[r2SCAN] D022 VPt3 (I4/mmm), Li substituting for Pt (site 2 of 2), 1 in 24: N(E) within ~0.4 eV of E_F = 0.804 states/eV per atom, DOS spin polarization near E_F = 38.16 %, total spin moment m_s of the cell = 8.234 μB, largest on-site spin moment = 1.412 μB
[r²SCAN+SOC] GaIrZr4 (P4/mcc), point defect Va_{Ga} (q = 0), 24-atom cell, from the pure elements: defect formation energy = 2.61 eV
[r²SCAN+rVV10] TiWCo4 (P-6m2), Hf substituting for Ti, 1 in 6: N(E) within ~0.4 eV of E_F = 1.114 states/eV per atom, DOS spin polarization near E_F = -28.93 %, total spin moment m_s of the cell = 40.54 μB, largest on-site spin moment = 1.775 μB
[BEEF-vdW] SiTiZr (100) (P4/nmm), 7.5 Å film: N(E) within ~0.2 eV of E_F = 1.242 states/eV per atom
[RS-DDH] Ga2O7Ti2 (P2_1/c), point defect Al_{Ga}, 1 in 8: calculated largest spacing between adjacent energy levels near the Fermi level = 6.069 eV, calculated energy of the lowest unoccupied state relative to the highest occupied state = 6.069 eV
[SevenNet-0 (machine-learned potential)] AlAu2CaGa (100) (I-4m2), 6.2 Å film: E_surf = 0.65 J/m^2
[PET-OMat-S (machine-learned potential)] Co5NiPdPt5 (Cm): Debye temperature from elastic wave velocities = 352.8 K
[PBEsol] NbRh (100) (Pmma), 6.8 Å film: E_surf = 2.51 J/m^2
[r²SCAN+D3(BJ)] WCl3Br (C2/m), I substituting for Cl (2-fold site), 2.78% I: a-axis lattice constant = 12.26 Å, lattice parameter b = 6.629 Å, c-axis length = 8.032 Å, mean dopant–neighbour distance over the 2 closest atoms = 2.660 Å, relative change in volume per atom = 1.229 %
[HISS] ordered Sr0.5Ca0.5IrSi (P4mm), point defect Va_{Si} (q = 0) (site 1 of 2), 24-atom cell: N(E) within ~0.4 eV of E_F = 0.371 states/eV per atom
[r2SCAN] Zr8N3O2 (C2/m), (110) surface, 11.0 Å film: E_surf = 1.90 J/m^2
[PBEsol] BiPSc2 (R3m): N(E) within ~0.2 eV of E_F = 0.736 states/eV per atom, ⟨v_F⟩ = 3.908 10⁵ m/s
[PET-OMat-S (machine-learned potential)] Co4Ge4Sn2Y (001) (I-42m), 12.5 Å film: E_surf = 1.08 J/m^2
[AM05] kesterite-type Ag2GeSe4Zn, point defect As_{Se}, 1 in 16 (remark: doubtful: it includes the strain energy of another functional's geometry): ΔE_sub = 1.33 eV
[PBEsol] Ru3Si2W (101) (P4/mmm), 11.0 Å film: E_surf = 3.06 J/m^2
[PBEsol] pyrite PdN2 (Pa-3), (110) surface, 3.4 Å film (remark: doubtful: a label or description may not fit the structure that was computed): z_max − z_min of the slab's atomic positions = 3.842 Å
[r2SCAN] CuRhScSi2 (100) (I-4m2), 7.7 Å film: average nearest-neighbor distance ⟨d_NN⟩ = 2.403 Å, z_max − z_min of the slab's atomic positions = 6.244 Å, minimum interatomic distance = 2.261 Å
[HSE12s] Zr4SnPN2 (P-6m2), (11-20) surface, 8.3 Å film: work function Φ = 3.31 eV
[TM] CuO (P4_2/mmc): N(E) within ~0.4 eV of E_F = 0.572 states/eV per atom
[PBEsol+DMFT] MnPt3Si4Sr2 (P-4m2), point defect Ga_{Si} (site 3 of 3), 25% Ga: max. long-lived d moment (PM state) = 3.026 μB, highest instantaneous on-site magnetic moment of the d electrons = 3.310 μB
[HSE06] CHgN2 (P2_1/c), point defect Cu_{Hg}, 1 in 8 (remark: doubtful): calculated largest spacing between adjacent energy levels near the Fermi level = 2.071 eV
[r2SCAN] N4TaZr4 (I4/m), point defect Va_{Zr} (q = 0), 36-atom cell: average nearest-neighbor outward relaxation at the defect site = 0.064 Å, maximum displacement of a host atom from its unrelaxed position = 0.107 Å
[PET-OMat-S (machine-learned potential)] BMg3N3 (0001) (P6_3/m), 6.7 Å film: E_surf = 0.62 J/m^2
[SevenNet-l3i5+D3(BJ) (machine-learned potential)] F2O6P2Ti (P-3): Hill shear modulus = 21.58 GPa, VRH Young's modulus = 49.34 GPa, elastic stiffness coefficient c11 = 91.69 GPa, elastic stiffness coefficient c12 = -15.59 GPa, elastic stiffness coefficient c13 = 18.82 GPa, elastic stiffness coefficient c33 = 18.70 GPa
[HISS] CuSc4Te (P2_1/m): N(E) within ~0.4 eV of E_F = 0.596 states/eV per atom
[LDA] ordered InGaS2.5Se0.5 (100) (C2), 9.3 Å film (remark: doubtful: the cells may differ in a second way, such as a distortion that only some of them made, so their differences needn't come from the stated change): calculated lowest direct band-gap energy E_dir = 1.461 eV
[r2SCAN] Co3Ir2Rh (11-20) (P3m1), 5.3 Å film: N(E) within ~0.2 eV of E_F = 1.014 states/eV per atom, DOS spin polarization near E_F = -23.58 %, largest on-site spin moment = 2.158 μB
[mTASK] AgCl6Na2Sc (R3), point defect Va_{Cl} (q = 0) (site 1 of 2), 30-atom cell: total spin moment m_s of the cell = 1 μB, largest on-site spin moment = 0.470 μB
[BEEF-vdW] Cu4La3Pt2 (C2/m): N(E) within ~0.2 eV of E_F = 0.681 states/eV per atom
[PBEsol] Al2As4B4PSb (Cm): Hill shear modulus = 70.85 GPa, VRH Young's modulus = 173.1 GPa, max. Γ phonon freq. (computed cell) = 650.1 cm⁻¹, ΔH_mix relative to AlB2PAs2 (Imm2) and AlB2SbAs2 (Imm2) = 21.38 meV/atom, ν_H = 0.222, theoretical Vickers hardness (H_v, empirical model) = 10.70 GPa
[HSE06] Cu3Ge2Sr (110) (C2/m), 11.6 Å film: work function Φ = 3.41 eV
[HSE06] KMg4Sb3 (P4/mmm): calculated largest spacing between adjacent energy levels near the Fermi level = 1.229 eV, calculated energy of the lowest unoccupied state relative to the highest occupied state = 1.229 eV